At the DFT (r2SCAN) level, the (210) surface of monoclinic Os2GeSi (P2_1) (remark: may be polar) shows a surface energy per unit area of 2.12 J/m².

According to DFT (r2SCAN), hexagonal K2Ta3S6 (P6_3/mcm) has a calculated band gap of 0.00 eV.

At the r2SCAN+rVV10 level, KNaCdTe2 (Pnma) shows a crystal density of 4.38 g/cm3, a formation energy with respect to competing phases of -30 meV atom⁻¹ and an E_coh per atom of 2.67 eV/atom.

At the vdW-DF-cx level, rhombohedral BTe (R-3m) shows a crystal density of 5.65 g/cm3 and a formation energy with respect to competing phases of 175 meV atom⁻¹.

According to hybrid DFT (HSE06), cubic Ru2TaIn (Fm-3m) has a calculated band gap of 0.40 eV.

According to r2SCAN+U+rVV10, trigonal CaMnSbO7 (P-3) has a calculated lowest direct bandgap of 2.46 eV and a calculated band gap with SOC of 2.46 eV.

At the DFT (r2SCAN) level, tetragonal ZrTa2N (P4/nmm) shows a shear modulus of 82 GPa and an elastic modulus of 219 GPa.

According to r2SCAN+rVV10, TlSmMo2O8 (Pbcn) has a crystal density of 5.90 g/cm3 and a formation energy with respect to competing phases of -19 meV atom⁻¹.